With DFT-PBEsol, we obtain for a neutral vacant Cu site (Va_Cu) in CuInAl4O8 (No. 216) (56 atoms/cell) a total magnetic moment per cell of 1 μ_B and a highest spin moment of any atom of 0.258 μ_B.

With DFT-PBEsol, we obtain for a neutral O vacancy (next to 1 Al, 1 Ga and 2 Mg) in MgGaAlO4 (C2/m) (42-atom cell, from the pure elements) an E_f of 5.61 eV.

With QSGW, we obtain for MgBeSn2As4 (I-4) a theoretical band gap of 1.49 eV.

Calculations on the B5N4P (100) surface (No. 82) (9.0 Å thick film) with DFT-HSE06 yield a theoretical band gap of 2.56 eV.